Computed values

According to B2GP-PLYP-D3(BJ)//ωB97X-D3(BJ), the GaH3⁻ + PH3 channel of dissociative attachment to GaH3(PH3) in the gas phase (remark: not checked against measurements) has a thermochemical threshold at 0 K of 0.30 eV.